DFT results

| compound | system | functional | remark | smallest bond length d(N–Si) [Å] | longest N-Si bond distance [Å] | surface–adsorbate N–Cl bond length [Å] |
|---|---|---|---|---|---|---|
| bare (0001) β-Si₃N₄ | surface N atom (bonded to 2 Si, and to Cl of the adsorbate; 0.3 Å below the adsorbate-free surface's top heavy atom) beside reacted ClF3 (split into Cl (on N) and 3 × F (on Si)), adsorbed at an areal density of 0.67/nm² | r2SCAN+rVV10 | the surface is metastable, as it has a lower form; other products may be lower | 1.73 | 1.77 | 1.74 |